Calculated properties

1. an adlayer of EtCp on Al-terminated Ni2Al3(10-11), 1.21 nm² cell: r2SCAN+rVV10//rev-vdW-DF2 (remark: not checked against measurements) average formation energy per adsorbate with respect to CH4 and H2 gases, 0.8 adsorbates/nm² 6.18 eV, average formation energy per adsorbate with respect to CH4 and H2 gases, 1.7 adsorbates/nm² 6.33 eV, average formation energy per adsorbate with respect to CH4 and H2 gases, 2.5 adsorbates/nm² 6.43 eV, average formation energy per adsorbate with respect to CH4 and H2 gases, 3.3 adsorbates/nm² 6.81 eV, average formation energy per adsorbate with respect to CH4 and H2 gases, 4.1 adsorbates/nm² 7.10 eV
2. adsorbed CH3C on Al/Cu-terminated θ-CuAl2(101), 1.41 nm² cell: r2SCAN+rVV10//rev-vdW-DF2 (remark: not checked against measurements) average formation energy per adsorbate with respect to CH4 and H2 gases, 0.7 adsorbates/nm² 2.66 eV